Q: What does r²SCAN+rVV10 give for YScO3(001) covered by Co2MnGe(110)?
A: The closest atomic contact across the interface is 1.91 Å and the interfacial dipole energy is 1.27 eV.